Calculations on La9Ga4 [I4/m] with DFT-PBEsol yield a cell volume per atom of 28.9 Å3/atom.
Calculations on Ba2 Bi1 H2 Mg2 Sb1 [P21/m] with DFT-r2SCAN yield a cell volume per atom of 26.2 Å3/atom.